Hf₃TaAl₂C₂ (P3m1, no. 156) / isotropic Eliashberg theory in r2SCAN / superconducting temperature by isotropic Eliashberg theory 0.0 K
MgCd₂S₃ (Cmc2₁, no. 36) / AMSET without the carriers' screening of phonons (r2SCAN's bands fitted to HSE06's, with spin-orbit coupling) / share of polar phonons in the pure crystal's scattering of electrons at 600 K 94 % / ratio of the best axis's peak power factor with electrons at 600 K by AMSET to the worst axis's at that doping 1.1 / peak power factor with electrons at 600 K by AMSET along the best axis 3.2 μW/(cm K²) / conductivity with 10¹⁹ electrons per cm³ at 600 K by AMSET 66 S/cm / mobility with 10¹⁹ electrons per cm³ at 600 K by AMSET 41 cm²/(V s)